DFT results

With HSE06, we obtain for C2H12FeN10O6 (P-1) a calculated spin-resolved band gap (one channel) of 2.98 eV.
With r2SCAN+rVV10, we obtain for Ba3Sr3As2P4 (P-62m) an energy separation ΔE to the next valence band of 0.00 eV.
Calculations on ScTi2ZnC (P4/mmm) with r2SCAN yield a mean interband ε″ (800–2500 nm) of 18.
Calculations on Cu3Nb2O8 (P-1) with r2SCAN shifted to the HSE06 gap yield a n at 589 nm along the indicatrix axis 31° from the crystallographic c axis of 2.10, a principal refractive index at 589 nm (57° from b) of 2.30 and a principal refractive index at 589 nm (33° from b) of 2.34.
With r2SCAN, we obtain for TiPd2Au (Pmmn) a bulk modulus B0 of 186 GPa.
Calculations on C15H11ClLiN3O4 (P-1) with r2SCAN+rVV10 yield an electron effective mass at 8° from [1−1−1] of 1.9 m_e, an electron effective mass at 24° from [111] of 4.7 m_e and an electron effective mass at 27° from the b axis of 5.2 m_e.
With r2SCAN, we obtain for Y2MoC2 (P42/mnm) an average volume per atom of 16.3 Å^3/atom.
Calculations on La2Pd4GaGe3 (P-4m2) with r2SCAN yield a bare plasma frequency ωpl of 4.24 eV, a √⟨v_F²⟩ of 4.80 ×10⁵ m/s, a figure of merit ρ0λ of 14.3 ×10⁻¹⁶ Ω m², an ωp,min of 2.98 eV, an ωp,max of 4.74 eV and a ρ × λ (best axis) of 11.4 ×10⁻¹⁶ Ω m².